First-principles data

Calculations on Al3BSb4 in R3m, no. 160 with GGA-PBEsol yield a cell volume per atom of 26 A^3/atom.
Calculations on MgZn3S4 in Pmm2 with r²SCAN yield a softest optical mode frequency at q = 0 (negative if unstable) of 76.10 cm⁻¹, a lattice thermal conductivity (κxx + κyy + κzz)/3 at room temperature of 16.91 W/m-K and an isotropic average of the lattice thermal conductivity tensor at room temperature in the absence of isotopic disorder of 17.54 W/m-K.
Calculations on Mo3TiC2Sn2 in P3m1, no. 156 with GGA-PBEsol yield a cell volume per atom of 14 A^3/atom.
Calculations on YNaOS in R-3m, no. 166 with HSE yield a calculated Eg (direct) of 4.047 eV and an orientationally averaged effective hole mass (harmonic average) of 1.802 m_e.